compound	case	method	remark	minor principal strain imposed on the electrode to fit the film (positive in tension) [%]	maximum in-plane principal strain applied to the electrode to match the film (positive for tension) [%]
wurtzite-structured Zn$_{0.67}$Mg$_{0.33}$O(0001) thin film with titanium (0001) top and bottom electrodes shorted together	8 cation layers thick, ordered alloy with zigzag minority-cation chains, hcp Ti strained to match the film, single domain	r²SCAN+rVV10	not checked against measurements	-4.2	-4.2